{"compound": "Au diffusion along the coincidence interface of Cu(111) with N-terminated WC-type TaN(0001)", "system": "matched at 4:3 surface cells, rotated by 30°, TaN strained by -0.6% and -0.6%", "method": "r2SCAN", "remark": "this method missed its lab check; an idealized interface", "migration barrier of the pair of substitutional Au and a vacancy on Cu sites (along [-101]) [eV]": 1.54, "migration barrier of the pair of substitutional Au and a vacancy on Cu sites (along [1-21]) [eV]": 1.54}